Computed values

crystal, space group, system, functional, remark, result
GaSb, -, "O_Sb, spin state with total moment 0 μB for defect charge +1 and 1 μB for defect charge 0", HISS, one charge is never the lowest (negative U); this method missed its lab check, ε(0/+) − E_v 0.69 eV; E_c − ε(0/+) 0.39 eV
low quartz (SiO2), -, "Mg_Si–P_Si center, net magnetization 0 μB (q = +1), 1 μB (q = 0), metastable geometry for q = 0", HSE06, it has rearranged away from the named sites, ε(0/+) − E_v 1.31 eV; E_c − ε(0/+) 6.51 eV
ordered inverse spinel Zn2SnO4, "P4122, no. 91", "Na_Zn, Wyckoff 4a site, 6-fold coordinated by O, mean neighbour distance 2.12 Å", HSE06, a lower state may be missing; a charge may not be stable; the host's gap may be too narrow; not checked against measurements, ε(-/0) − E_v 0.53 eV; E_c − ε(-/0) 2.78 eV
wurtzite AlN, P63mc, "Os on Al's site, net spin 3 μB at charge -2 and 2 μB at charge -3", HSE06, -, ε(3-/2-) − E_v 5.26 eV; E_c − ε(3-/2-) 0.34 eV
c-BN, -, "N_B, net magnetization 1 μB (q = -1), 0 μB (q = -2), metastable geometry for q = -2", r2SCAN, this method missed its lab check, ε(2-/-) − E_v 4.78 eV; E_c − ε(2-/-) 0.22 eV
added Ta atom in a-Si2N2O, -, averaged over the lowest-energy site in each cell, r2SCAN, not checked against measurements; a learned potential made the glass; the guest binds to a flaw of the glass in some cells, ε(2+/3+) − E_v 0.13 eV; ε(+/2+) − E_v 0.68 eV; ε(0/+) − E_v 1.93 eV
added Ti atom in a-HfO2, -, averaged over the lowest-energy site in each cell, DD-PBE0 on r2SCAN geometries, not checked against measurements; a learned potential made the glass, ε(3+/4+) − E_v 3.64 eV
wurtzite BeO, P63mc, Re on Be's site, HSE06, "spin-orbit coupling matters here, and is left out; less sure for a partly filled d or f shell; a charge may not be stable; the carriers may be the host's own; the host's gap may be too narrow", ε(3+/4+) − E_v 0.23 eV; E_c − ε(3+/4+) 9.33 eV